Simulation summary

rev-vdW-DF2 run on Mo(PF3)4 on the (110) surface of molybdenum finished: minimum Mo(ads)-Mo(surf) bond distance = 2.52 Å, d(P_ads–Mo_surf), shortest = 2.32 Å, d(F_ads–Mo_surf), shortest = 2.32 Å, d_max(Mo-P) within the adsorbate = 3.10 Å, d_max(F-P) within the adsorbate = 1.71 Å